Simulation summary

According to DFT (PBEsol), Mo₃V [No. 225] has an average volume per atom of 14.7 Å^3/atom.
According to TM, LiPt₂Ta [No. 123] (remark: doubtful) has an average v_F of 5.926 10⁵ m/s.
At the r2SCAN meta-GGA level, Cu₂LiY₂ [No. 127] shows a lattice constant a of 7.652 Å, a lattice constant c of 3.644 Å, a crystal density of 4.854 g/cm3, a mean nearest-neighbor separation of 2.813 Å, a min. Li–1NN distance of 3.047 Å and a distance from lithium to the furthest atom in its first coordination sphere of 3.644 Å.
According to DFT (PBEsol), Sr5N2Se2 [C2/m] (at 4 GPa) has a hole effective mass (harmonic mean over directions) of 1.016 m₀.
According to DFT (PBEsol), ordered Cs₀.₇₅Na₀.₂₅Te [No. 71] (uniaxial strain ∥ [001]: +1.6%) has an energy relative to the unstrained structure of 0.766 meV/atom and a tension-positive uniaxial stress of 0.361 GPa.
At the DFT (PBEsol) level, ordered Mg₀.₅Cd₀.₅Ag [No. 123] (remark: doubtful) shows an average v_F of 12.47 10⁵ m/s.
At the rVV10 level, C₄H₄Cl₂ [No. 2] (at 1.5 gigapascals) shows an effective mass of electrons of 0.98 m₀.
According to CAM-B3LYP, Bi₂SSe₂ [No. 12] has a theoretical E_g^dir of 3.366 eV.
According to BEEF-vdW, CoMnSb₂Ti₂ [No. 160] has an average DOS within approximately ±0.2 eV of the Fermi level of 0.575 states/eV per atom, a spin polarization near the Fermi level of -67.36 % and a max. atomic spin moment m_s of 2.035 μ_B.
According to PBEsol+SOC, CoPd₂Sc [No. 123] has a theoretical band gap E_g of 0.00 eV.
At the DFT (PBEsol) level, MnRh₂Ta [No. 123] shows a bulk modulus of 225 GPa.
At the optB88-vdW level, HfMoN₆Zr₄ [No. 6] (uniaxial strain ∥ [001]: +2.4%) shows an average DOS within approximately ±0.4 eV of the Fermi level of 0.334 states/eV per atom.
According to sX-LDA, Au2ScInS4 [P2221] has a theoretical E_g^dir of 2.125 eV.
According to rVV10, B₃Ga₅N₇P [No. 156] has a theoretical band gap E_g of 0.00 eV.
At the r2SCAN+D3(BJ) level, C6H2B2Cl2Se4 [P-1] shows an E_f of -0.14 eV/atom.
At the HSE06 hybrid DFT level, Pt₃Te₂ [No. 155] shows an average DOS within approximately ±0.2 eV of the Fermi level of 0.251 states/eV per atom.
According to r2SCAN meta-GGA, In3P2As [I4/mmm] has an average DOS within approximately ±0.2 eV of the Fermi level of 0.495 states/eV per atom.
According to HISS, Co₃Cr₂Mn [No. 12] has an average volume per atom of 10.1 Å^3/atom.
According to DFT-LDA, CoMn₂O₆Ti [No. 146] has a total magnetic moment per atom of 0.40 μB/atom.
According to SOGGA, PbTe₂Zn [No. 123] has an E_f of -0.12 eV/atom.
At the rVV10 level, Cl₆Cu₂Mg [No. 12] shows a max. atomic spin moment m_s of 0.525 μ_B.
According to r2SCAN+rVV10, Ba₂Li₃NiSi₂ [No. 156] has an average volume per atom of 22.3 Å^3/atom.
At the r2SCAN+D3(BJ) level, Hf2TiTe6 [C2/m] (-1% biaxial strain in the (100) plane) shows a theoretical band gap E_g of 0.00 eV.
At the TPSS level, AuNi [No. 221] (cell parameters taken from PdAu) shows an average DOS within approximately ±0.2 eV of the Fermi level of 1.369 states/eV per atom, an average v_F of 2.324 10⁵ m/s, a spin polarization near the Fermi level of -69.29 % and a max. atomic spin moment m_s of 0.395 μ_B.